First-principles data

| Crystal | Symmetry | Case | Functional | Result |
|---|---|---|---|---|
| ZnBe4Te5 | No. 119 | temperature: 300 | Boltzmann equation in r²SCAN | avg. lattice thermal conductivity (LTC) at 300 K with the r2SCAN meta-GGA 24.2 W m⁻¹ K⁻¹; minimum over directions of the lattice thermal conductivity κl at 300 K from r2SCAN Boltzmann transport 14.18 W m⁻¹ K⁻¹; ratio of maximum to minimum directional lattice thermal conductivity at 300 K from the Boltzmann transport equation with the r2SCAN functional 2.06; average phonon linewidth-to-frequency ratio at 300 K from the Boltzmann transport equation with r2SCAN 0.40 %; wave-like tunneling fraction of the lattice thermal conductivity at 300 K from the Boltzmann transport equation with r2SCAN 0.00 % |
| Ti2Cu2Be15 | R-3m | - | isotropic Eliashberg theory in r²SCAN | isotropic Eliashberg Tc (r2SCAN) 0.0 K |
| CsTlZnSiTe4 | No. 15 | - | HSE06 | theoretical smallest direct gap 1.97 eV; theoretical SOC-corrected band gap 1.79 eV; volumetric mass density 5.03 g/cm^3; ΔE vs. competing phases 20 meV/atom |
| Nb3S4 | No. 176 | - | r2SCAN | bulk elastic modulus 94 GPa |
| CsKZn2As2 | No. 164 | wavelength: 630, thickness: 600, diameter: 10, bias: 0.5, gap: HSE06, bands: semilocal | HSE06, with r²SCAN's spin-orbit correction | theoretical photodiode band gap 1.10 eV |
| YB2C2 | No. 140 | - | r2SCAN | volumetric mass density 4.37 g/cm^3; ΔE vs. competing phases 13 meV/atom; cohesive energy per atom 6.86 eV/atom; total density of states (TDOS) at EF 0.15 per eV per atom |
| BeGeN2 | No. 33 | - | r²SCAN+rVV10 | phonon thermal conductivity κph in the direction where it is highest, from the Boltzmann equation with r2SCAN at 300 K 73.23 W m⁻¹ K⁻¹ |
| Mg2Pt3O8 | No. 160 | - | r2SCAN | formation energy per atom -1.3 eV/atom |
| TlCu3In6SiTe13 | No. 1 | - | r²SCAN+rVV10 | phonon thermal conductivity κph in the direction where it is highest, from the Boltzmann equation with r2SCAN at 300 K 0.77 W m⁻¹ K⁻¹ |
| Li2ZnIn4Se4S2 | P-3m1 | - | r²SCAN with independent particles and HSE06's gap | spread in the absorption edge across light polarizations 0.91 eV; IPA optical dielectric constant 6.62; theoretical maximum solar cell efficiency for a film 500 nm thick 24.9 %; α(589 nm) 1.56 per μm |
| BiScO4 | Cmmm | - | DD-r²SCANH with spin-orbit coupling | theoretical Eg 2.3 eV |
| CdZn2Sb3 | No. 61 | - | r2SCAN | bulk elastic modulus 51 GPa |